First-principles data

Sn3Si2Ge [Imm2] by PET-OMat-S+D3(BJ) (machine-learned potential) (remark: without LO-TO splitting) => highest phonon wavenumber at q = 0 (without LO–TO splitting) 380 cm^-1
AsGaInSb [P4mm], +1.5% (001) biaxial strain by DFT (LDA) => density of states N(E) averaged over approximately E_F ± 0.2 eV 0.381 states/eV per atom, Fermi-surface average of v_F 7.879 10⁵ m/s, elastic strain energy 3.346 meV atom⁻¹, mean in-plane stress (negative in compression) 1.450 GPa
Rh3Si [P4/mmm] by hybrid DFT (HSE06) => density of states N(E) averaged over approximately E_F ± 0.2 eV 0.295 states/eV per atom, spin polarization near the Fermi level -6.08 %, largest local magnetic moment (spin contribution) 1.621 μB
xenon difluoride (XeF2) [I4/mmm] by SevenNet-0+D3(BJ) (machine-learned potential) => mean atomic volume 22.5 Å³/atom
In3Al4P7 [R3m] by PET-OMat-S (machine-learned potential) => heat of formation -0.43 eV per atom
AsBeNa [P6_3/mmc] by DFT (PBEsol) => calculated E_gap 1.24 eV
GeSe2Zn [P3m1] by vdW-DF3-opt1 => mean atomic volume 23.0 Å³/atom
Nb3Cu2 [I4/mmm] by SevenNet-0 (machine-learned potential) (remark: doubtful: it relaxed to a cell whose proportions differ from the given one's by over 8%) => G_H 12.78 GPa, VRH Young's modulus 37.52 GPa, C11 209.3 GPa, C12 206.7 GPa, C13 189.6 GPa, C33 189.6 GPa
Al5As6In [C222] by DFT (r2SCAN) (remark: doubtful) => average electron effective mass 0.33 m_e
AuF6Fe [R-3] by DFT (r2SCAN) => mean atomic volume 13.6 Å³/atom
Cu3Ta [Pm-3m], with the lattice vectors of TaCo3 by DFT (r2SCAN) (remark: without LO-TO splitting) => highest phonon wavenumber at q = 0 (without LO–TO splitting) 255 cm^-1
BaSrMgB2S6 [Cm] by DFT (PBEsol) => heat of formation -1.27 eV per atom
MgZnO2 [P-3m1], +1% uniaxial strain along [0001] by DFT (r2SCAN) => cell parameter a 2.989 Å, cell parameter along the c axis 14.83 Å, mass density 5.282 g/cm^3, nearest-neighbor distance averaged over all atoms 2.116 Å, min. O–1NN distance 2.097 Å, maximum first-shell bond length around oxygen 2.145 Å
Al3As2InSb2 [Cm] by DFT (PBEsol) => mean atomic volume 27.1 Å³/atom
zinc titanium nitride (ZnTiN2) [I-42d] by DD-r2SCANH => calculated E_g^dir 3.814 eV
LaAu2ZnGa2 [P-3m1] by DFT (PBEsol) => mean atomic volume 19.5 Å³/atom